Simulation summary

r²SCAN+U gives zircon-type neodymium chromate(V) a mass density of 5.02 g/cm³ and an E_hull (compound itself excluded from the hull) of -4 meV atom⁻¹.

DFT-PBE gives AuLaS [No. 62] a volume per atom of 27.5 Å³ per atom.

GW (G0W0 from r²SCAN) gives TiNa2O3 [No. 15] a calculated energy gap of 5.59 eV.

DFT (r2SCAN) gives BiNi2Mg [No. 225] a net magnetization of 0.00 μ_B/atom.